monoclinic SbTe₄ (102) in No. 11 by r²SCAN+rVV10 → work function 4.62 eV
tetragonal PtCo₃Fe₈ (101) in No. 139 by r2SCAN meta-GGA → work function 4.33 eV
tetragonal Sn₂InY (111) in No. 123 by DFT (PBEsol) → work function 3.93 eV
orthorhombic In₂CsSbAs (102) in No. 62 by r²SCAN+rVV10 → work function 3.06 eV